First-principles data

HSE06 on r2SCAN geometries run on non-crystalline In–Ga–Zn oxide with [In]:[Ga]:[Zn] = 2:1:2, Zn atom (bonded to 5 O at 1.93 to 2.29 Å), quenched, defect-free, sample ID 4 (remark: such values missed their lab check; a learned potential made the glass) finished: ⁶⁷Zn quadrupolar coupling constant C_Q = 20.4 MHz
TASK on r2SCAN geometries run on Te-doped 3C-SiC (F-43m) with 3.12% of the C sites substituted (1.5×10²¹ cm⁻³), neutral dopants arranged periodically, fixed undoped r2SCAN cell, without spin-orbit interaction (remark: not checked against measurements) finished: VBM shift upon doping, with host-core alignment = 0.060 eV, Bloch spectral weight of the VB edge = 88 %, fraction of the valence band edge state on tellurium = 11 %, dopant-induced CB edge shift (host-core reference) = -0.275 eV, retained spectral weight at the conduction band minimum (CBM) = 97 %, CBM weight on Te = 4.3 %
transition-state theory on rev-vdW-DF2//r2SCAN+rVV10 run on hydroxylated m-ZrO2(-111) with 4.5 bridging OH/nm², reaction C6H11O* + H2O → C6H12O + OH* at a full inhibitor layer of 3-hexyne (bound by hexyne + H* → C6H11*; 3.0 per nm²), 1.33 nm² slab cell, gas phase at 10 Pa (remark: r2SCAN+rVV10 missed its lab check on layers' densities and losses; the top comes before the co-reactant splits) finished: Arrhenius Ea of the reaction from the adsorbed state at 250 °C = 1.48 eV, log10 of the rate constant from the adsorbed state in s⁻¹ at 250 °C = -1.4, base-10 logarithm of the reverse rate coefficient in s⁻¹ at 250 °C = 5.5, log10 γ (γ = reaction probability per collision) at 250 °C = -8.5
LAK on r2SCAN geometries run on amorphous InGaZnO4, In atom (bonded to 6 O at 2.07 to 2.22 Å), defect-free, quenched sample 6 (remark: such values missed their lab check, which had only other elements; a learned potential made the glass) finished: C_Q (e²qQ/h) of ¹¹⁵In = 166 MHz
DFT-r2SCAN run on wurtzite GaN in P63mc, Sn on Ga's site next to a vacancy of Ga, net spin 2 μB at charge 0 and 1 μB at charge -1 (remark: the carrier moves to other atoms on the way, and a lower barrier may exist; from an extrapolated curve; such barriers missed their lab check, and real ones can be far lower) finished: classical electron trapping barrier from configuration-coordinate potential energy curves, defect charge 0 before capture = 1.15 eV
r2SCAN+rVV10 run on 2×1-reconstructed clean Si(001), reaction Sb (adatom) + Si (top layer) → Sb (top layer) + Si (adatom) (an adatom's exchange into the top layer), lateral cell area of 2.36 nm² (remark: not checked against measurements; a bare dimer is flat rather than buckled in some state; other bonds change too) finished: energy change of the reaction = 0.19 eV
DFT-r2SCAN run on amorphous indium-zinc oxide (1:2 In:Zn), O atom (bonded to 1 In and 3 Zn; 3.72 Å from the defect) at an O vacancy (charge 0; the missing O was bonded to 3 In and 1 Zn; nearest metals In at 1.2 Å, Zn at 2.1 Å, In at 2.3 Å, In at 3.1 Å and In at 3.2 Å) (remark: not checked against measurements; a learned potential made the glass; the structure isn't a minimum in HSE06; with the core hole its sign may differ) finished: O 1s XPS binding energy shift (initial-state approximation) referenced to the mean of all O sites in the defect-free film = 0.22 eV, ΔEB(O 1s, initial state) with respect to the same site in the defect-free cell = 0.07 eV
DFT-HSE06 run on α-Al2O3 in R-3c, interstitial Cu, charge 0, spin 1/2, about C1 symmetry, nucleus: Cu with 6 O at 2.01 to 2.35 Å and 2 Al at 2.12 to 2.28 Å, part of the defect, 2.12 Å from the atom with the most spin (remark: this charge is never the stable one) finished: Voronoi atomic spin population ρ = 0.231 electrons, PAW-sphere s spin population of the atom = 0.101 electrons, Np↑ − Np↓ in the atom's PAW sphere = 0.031 electrons, integrated d spin density inside the atomic PAW sphere = 0.016 electrons